DFT-r2SCAN predicts that Yb2RhAg3 in R-3m has a crystallographic density D_x of 10.72 g cm⁻³, a ΔE vs. competing phases of 42 meV/atom, an E_coh of 3.37 eV per atom and a density of states at the Fermi level of 0.60 per eV per atom.